1. Ti4AlC3 [P6_3/mmc], Se_{i} center: r2SCAN (remark: with the framework broken) binding energy of a single interstitial Se atom -0.64 eV
2. Rb2PtTe2 [Immm], (011) surface: HSE06, as a correction to r²SCAN+rVV10 E_vac − E_VBM (HSE06) 3.64 eV, EA (HSE06, most stable surface) 1.94 eV
3. Gd3BiO3 [C2/m]: r2SCAN atomic volume 19.6 A^3/atom
4. calcium metavanadate [C2/m]: HSE06 N_v*K* (electrons, HSE06) 2.3, HSE06 conduction-band effective mass in the light-mass direction 3.47 m_0, effective mass m* of electrons along the axis of largest mass from the HSE06 hybrid functional 14.87 m_0, minimum vertical separation between the two lowest conduction bands near the CBM (HSE06) 0.01 eV, assured Fermi surface complexity factor for electrons from HSE06 2.2, assured electron density-of-states effective mass (HSE06) 7.79 m_0
5. Bi3In3Se8 [R-3m]: r²SCAN+rVV10 E_f -0.46 eV atom⁻¹
6. Hf5Sb3 [P6_3/mcm]: r2SCAN atomic volume 21.6 A^3/atom
7. SrGaSn [P6_3/mmc]: r2SCAN calculated density 5.38 g/cc, decomposition energy ΔE_d (compound minus competing phases) -15 meV per atom, energy of cohesion 3.27 eV atom⁻¹, Fermi-level density of states 0.17 per eV per atom
8. LaBi3O4Br4 [C2/m]: r²SCAN+rVV10 bulk modulus B_0 43 GPa
9. Ruddlesden-Popper Sr3Fe2O6: r²SCAN+U (on a learned potential's structures, which DFT didn't relax again where its forces were small, with any size correction from that potential's own relaxations) (remark: here with no correction for the supercell's size) E_m(V_O) along the lowest-barrier path 0.60 eV
10. α-Cu3V2O8 [P-1], neutral V vacancy: r²SCAN+U net magnetic moment of the vacancy supercell relative to the pristine supercell 1 μ_B
11. Hf36Ni [P-3m1], without spin polarization: r2SCAN atomic volume 22.2 A^3/atom
12. In2HfF6 [P-3m1]: HSE06 calculated E_g^dir 2.80 eV